DFT results

Q: What does r2SCAN give for perovskite GdVO3?
A: The volume is 11 Å³ per atom.

Q: What does r2SCAN, of the electrons alone, at long wavelengths give for BaLaGa3O7 (space group Cmm2)?
A: The double refraction is 0.032 and the refractive index is 1.861.

Task: estimate the r2SCAN result for the (110) surface of Tm2Sn2O7 (space group Fd-3m) (remark: 4f levels left out).
Answer: ionization potential 5.2 eV

Q: What does r2SCAN give for Al4 Ni1 Zn1 (space group P4/mcc)?
A: The B0 is 104 GPa.